First-principles data

compound & symmetry & theory & mean distance between the B site and its first-shell neighbors [angstrom] \\
\hline
monoclinic B$_{4}$Al$_{4}$N$_{5}$P$_{3}$ & Pm & PBE & 1.668 \\